Computed values

At the PBEsol ΔSCF on r²SCAN+rVV10 geometries level, an O atom (in C8H18HfO2; bonded to C and Hf, and to Hf of the surface) of the adsorbed product of the step O-H* + O-Hf(OtBu)3* → (O)2Hf(OtBu)2* + tBuOH (earlier: Hf(OtBu)4 binds at O-H and loses OtBu as tBuOH) on hydroxylated monoclinic HfO2(-111), with 2.3 terminal OH and 2.3 bridging OH per nm² (coverage 0.76 per nm²) (remark: its lab check passed, but had no case like this; the product may have lower forms) shows an O 1s binding energy (referenced to the vacuum level of the adsorbate-free surface, calibrated to one measured line) of 536.05 eV and a binding energy offset of the oxygen 1s photoemission peak from the substrate's own peak of 0.70 eV.